{"formula": "ordered AlAs₀.₅Sb₀.₅", "sg": "R3m", "case": "-2% equibiaxial strain in (11-20)", "xc": "DFT (PBE)", "strain perpendicular to the (11-20) plane [%]": 1.304}